Simulation summary

## CoCu2 (P-3m1)
HSE06 hybrid DFT results
remark: doubtful: it includes the strain energy of another functional's geometry
formation energy: 0.0 eV/atom